Computed values

According to DFT-r2SCAN, orthorhombic Mg2NbN3 in Cmc2_1, orthorhombic has a bulk modulus of 125 GPa. At the DFT-r2SCAN level, Tm4Pd3Ge in Pmm2 shows a bulk modulus of 95 GPa. At the r2SCAN+rVV10 level, tetragonal ordered CuIn0.5Al0.5S2 in I-4, tetragonal shows a bulk modulus of 84 GPa. According to DFT-r2SCAN, monoclinic Eu2Os2B2C in C2/m, monoclinic has a bulk modulus of 94 GPa. According to DFT-r2SCAN, tetragonal ordered ZnTe0.25Se0.5S0.25 in I-42m, tetragonal has a bulk modulus of 63 GPa. According to r2SCAN+U, monoclinic MgNiSi2O6 in C2/c, monoclinic has a bulk modulus of 134 GPa. According to DFT-r2SCAN, orthorhombic ScRu2B3 in Cmcm, orthorhombic has a bulk modulus of 258 GPa. At the DFT-r2SCAN level, rhombohedral GaSiTe in R-3m, rhombohedral shows a bulk modulus of 25 GPa. According to DFT-r2SCAN, Li2US3 in C2/m has a bulk modulus of 42 GPa. According to DFT-r2SCAN, rhombohedral Ca2Zr7O16 in R-3, rhombohedral has a bulk modulus of 184 GPa. According to r2SCAN+rVV10, monoclinic Ca2GaGeN in P2_1/m, monoclinic has a bulk modulus of 63 GPa. At the r2SCAN+rVV10 level, rhombohedral Bi2MgTe4 in R-3m, rhombohedral shows a bulk modulus of 32 GPa.